Computed values

zinc-blende LiF
functional: DD-r²SCANH
calculated energy band gap: 14.1 eV
experimental value: LiF (Fm-3m): band gap 13.6 eV (direct, at zone centre)

D03-ordered Fe3Al, (001)-plane biaxial strain: +1%
functional: PBEsol+DMFT
calculated energy band gap: 0.0 eV
experimental value: unstrained Fe3Al (Fm-3m): band gap 0 eV (metallic, no gap)

Mg2RhIn3 (R-3m, No. 166)
functional: LDA
calculated energy band gap: 0.0 eV

ordered In0.6Al0.4N (I-4m2, No. 119)
functional: DD-r²SCANH
calculated energy band gap: 1.8 eV
experimental value: In0.6Al0.4N (alloy, P63mc): optical gap 2.3 eV (film, 298 K, apparent gap, high residual carrier concentration, optical transmittance)